Simulation summary

* WSi2 in I4/mmm, vacant W site (Va_W): r2SCAN + dilute-defect thermodynamics with r2SCAN vibrations (remark: this method missed its lab check on diffusion in compounds; may not be converged with the cell's size) log10 of the equilibrium defect concentration per lattice site at 400 °C in the stoichiometric crystal -14.8, base-10 logarithm of the equilibrium number of defects per lattice site at 400 °C in off-stoichiometric material with 0.2 at.% excess silicon -2.5, base-10 logarithm of the equilibrium number of defects per lattice site at 400 °C in off-stoichiometric material with 0.2 at.% excess tungsten -36.1
* W5Si3 in I4/mcm, W_Si–Si_i defect pair, energetically most favorable configuration among those sampled: r2SCAN + dilute-defect thermodynamics with r2SCAN vibrations (remark: not checked against measurements) log10 of the equilibrium defect concentration per lattice site at 400 °C in the stoichiometric crystal -35.8, base-10 logarithm of the equilibrium number of defects per lattice site at 400 °C in off-stoichiometric material with 0.2 at.% excess silicon -38.1, base-10 logarithm of the equilibrium number of defects per lattice site at 400 °C in off-stoichiometric material with 0.2 at.% excess tungsten -35.0